| Formula | Symmetry | System | Functional | Result |
|---|---|---|---|---|
| AlIn3P2As2 | Cm | -1% (001) biaxial strain | PBEsol | longest In bond length in the first coordination shell 2.654 angstrom; perpendicular strain ε⊥ along the (001) normal 0.916 % |
| In2Sc2YN5 | Imm2 | +1.6% (001) biaxial strain | PBEsol | longest In bond length in the first coordination shell 2.391 angstrom; perpendicular strain ε⊥ along the (001) normal -0.903 % |
| InScSiGeO7 | P1 | +2.4% (001) biaxial strain | PBEsol | longest In bond length in the first coordination shell 2.356 angstrom; perpendicular strain ε⊥ along the (001) normal -2.358 % |
| Bi3GaIn2 | C222 | -1.6% (100) biaxial strain | PBEsol | longest In bond length in the first coordination shell 3.767 angstrom; perpendicular strain ε⊥ along the (100) normal 1.673 % |
| InAg2 | Cm | -2.4% (001) biaxial strain | r2SCAN | longest In bond length in the first coordination shell 3.092 angstrom; perpendicular strain ε⊥ along the (001) normal 3.079 % |
| GaIn2P2As | Imm2 | - | PBE | longest In bond length in the first coordination shell 2.639 angstrom |
| InNaI2O6 | Pc | +1.5% (001) biaxial strain | PBEsol | longest In bond length in the first coordination shell 2.212 angstrom; perpendicular strain ε⊥ along the (001) normal -1.371 % |
| In6P5As | C222 | -2.4% (001) biaxial strain | r2SCAN | longest In bond length in the first coordination shell 2.604 angstrom; perpendicular strain ε⊥ along the (001) normal 2.562 % |
| GaIn3PAs3 | Pm | +1.2% (100) biaxial strain | PBEsol | longest In bond length in the first coordination shell 2.654 angstrom; perpendicular strain ε⊥ along the (100) normal -1.343 % |
| InZnCuSb2 | Pmmm | at a pressure of 6 GPa | PBE | longest In bond length in the first coordination shell 3.045 angstrom; volume change -8.621 % |
| AlInMn | Fmmm | -1.6% (010) biaxial strain | PBEsol | longest In bond length in the first coordination shell 3.181 angstrom; perpendicular strain ε⊥ along the (010) normal 0.494 % |
| In2Pt10CS | Pmmm | - | PBE | longest In bond length in the first coordination shell 2.982 angstrom |